Simulation summary

NaC9H7O7 (space group P-1, #2), -1.5% uniaxial strain along [001], other dimensions held by LDA (remark: doubtful) → hole effective mass (harmonic mean over directions) 2.691 mₑ